DFT results

formula; case; theory; remark; result
Al at the coincidence interface between Cu(111) and bcc Ta(110); one solute atom per 0.78 nm², with Ta strained 3.1% and -2.7% to fit a 14:10 surface-cell match at 10.2° rotation; DFT (r2SCAN); "not checked against measurements; an idealized interface, with no sites tried inside the Ta; the conductor would break within itself first"; free-surface segregation energy from a substitutional site in bulk Cu (negative if bound) (solute on the Ta fracture surface) 0.68 eV
F at the Cu/TaN coincidence phase boundary, (111) plane of Cu against the Ta-terminated (0001) plane of WC-type TaN; 0.66 nm² of interface per solute atom, surface cell ratio 4:3, relative rotation 30°, residual TaN strain -0.6% / -0.6%; DFT (r2SCAN); "not checked against measurements; an idealized interface, with no sites tried inside the TaN; the two sides sheared, so it depends on the coverage; the host has moments that may be an artifact; the conductor would break within itself first"; free-surface segregation energy from a substitutional site in bulk Cu (negative if bound) (solute on the TaN fracture surface) -4.45 eV
manganese at the coherent interface between copper (111) and bilayer hexagonal BN; 0.66 nm² of interface per solute atom, surface cell ratio 1:1, relative rotation 0°, residual BN strain 0.7% / 0.7%; r2SCAN+rVV10; "not checked against measurements; an idealized interface, with no sites tried inside the BN; includes a transfer of charge that parted faces wouldn't have"; free-surface segregation energy from a substitutional site in bulk Cu (negative if bound) (solute on the BN fracture surface) 3.24 eV
In segregated at the Σ9 (221)[1-10] symmetric tilt grain boundary in fcc Cu; 1 solute atom per 0.77 nm²; DFT (r2SCAN); not checked against measurements; free-surface segregation energy from a substitutional site in bulk Cu (negative if bound) (solute left where the cleavage finds it) -1.19 eV
Pt segregant at the N-terminated Cu(111)/TiN(111) coincidence interface; 0.66 nm² of interface per solute atom, surface cell ratio 4:3, relative rotation 30°, residual TiN strain -2.4% / -2.4%; DFT (r2SCAN); "not checked against measurements; an idealized interface, with no sites tried inside the TiN"; free-surface segregation energy from a substitutional site in bulk Cu (negative if bound) (solute on the TiN fracture surface) 2.84 eV
aluminum segregated at the Cu(111)∥C-terminated 3C-SiC(-1-1-1) coincidence interface; 0.72 nm² of interface per solute atom, surface cell ratio 13:9, relative rotation 13.9°, residual SiC strain -1.4% / -1.4%; DFT (r2SCAN); "not checked against measurements; an idealized interface, with no sites tried inside the SiC"; free-surface segregation energy from a substitutional site in bulk Cu (negative if bound) (solute on the Cu fracture surface) -0.16 eV
S at the coincidence interface of Cu(111) with Ti(0001); one solute atom per 0.66 nm², matched at 4:3 surface cells, rotated by 30°, Ti strained by -0.6% and -0.6%; DFT (r2SCAN); "not checked against measurements; an idealized interface, with no sites tried inside the Ti; the conductor would break within itself first"; free-surface segregation energy from a substitutional site in bulk Cu (negative if bound) (solute on the Cu fracture surface) -2.19 eV
interfacial Ag in the coincidence cell of Cu(111) on Ta-terminated trigonal Ta2N(0001); 0.72 nm² of interface per solute atom, surface cell ratio 13:9, relative rotation 13.9°, residual Ta2N strain -1.2% / -1.2%; DFT (r2SCAN); "not checked against measurements; an idealized interface, with no sites tried inside the Ta2N; the conductor would break within itself first"; free-surface segregation energy from a substitutional site in bulk Cu (negative if bound) (solute on the Cu fracture surface) -0.59 eV
Al at the coincidence interface of Cu(111) with β-Si3N4(0001); one solute atom per 0.50 nm², matched at 9:1 surface cells, rotated by 0°, Si3N4 strained by -0.3% and -0.3%; DFT (r2SCAN); "not checked against measurements; an idealized interface, with no sites tried inside the Si3N4; may not be fully relaxed; the conductor would break within itself first; the fracture surfaces are metastable"; free-surface segregation energy from a substitutional site in bulk Cu (negative if bound) (solute on the Cu fracture surface) -0.07 eV
Ti at the Cu(111)/α-Al2O3(0001) coincidence interface with O-terminated α-Al2O3; 0.72 nm² of interface per solute atom, surface cell ratio 13:4, relative rotation 13.9°, residual Al2O3 strain -4.2% / -4.2%; DFT (r2SCAN); "not checked against measurements; an idealized interface, with no sites tried inside the Al2O3; a lower, rearranged form isn't counted; the host has moments that may be an artifact; the conductor would break within itself first; the fracture surfaces are metastable; the bare oxygen-rich face may have a lower form"; free-surface segregation energy from a substitutional site in bulk Cu (negative if bound) (solute on the Cu fracture surface) -0.19 eV
Cu(111)/double-layer graphene coincidence interface containing Si; one solute atom per 0.66 nm², matched at 12:13 surface cells, rotated by 16.1°, graphene strained by -1.5% and -1.5%; r2SCAN+rVV10; "not checked against measurements; an idealized interface, with no sites tried inside the graphene"; free-surface segregation energy from a substitutional site in bulk Cu (negative if bound) (solute on the Cu fracture surface) -0.46 eV